oxygen vacancy near the a-SiO₂/a-InGaZnO₄ interface (model 2), 0.4 Å into the amorphous SiO2 from interface 1 by HISS (remark: one site in one model; one charge is only metastable; includes a wider rearrangement of the stack; the same calculation in HSE06 missed its lab check) -> (0/-1) charge transition level above the a-InGaZnO₄ VBM 5.14 eV, (0/-2) charge transition level above the a-InGaZnO₄ VBM 4.57 eV